Formula & System & Functional & Mean interatomic distance of bonded Al–Ti pairs linking added atoms and substrate [angstrom] & Mean interatomic distance of bonded Ir–Ti pairs linking added atoms and substrate [angstrom] \\
\hline
CsCl-type IrAl(110) with one Ti adatom per surface cell & A = 101 Å² per surface cell & r²SCAN & 2.82 & 2.35 \\